| Crystal | Space group | Case | Functional | Remark | Result |
|---|---|---|---|---|---|
| Pt₂B(10-10) surface | P6₃/mmc | thickness t = 7.6 Å | PBE | doubtful: the cells may differ in a second way, such as a distortion that only some of them made, so their differences needn't come from the stated change | mean distance to the nearest neighbour 2.139 Å; distance between the film's outermost nuclei 6.885 Å; shortest distance between two atoms 2.089 Å |
| RuAl₂ | - | (10-10)-oriented film, film thickness ~15 Å, {211}-oriented with respect to the parent cubic axes, Ge in place of the outermost Al | PBEsol | - | mean distance to the nearest neighbour 2.515 Å; height between the outermost atoms 13.75 Å; distance from a replaced site to the nearest atom of the rest of the film 2.476 Å |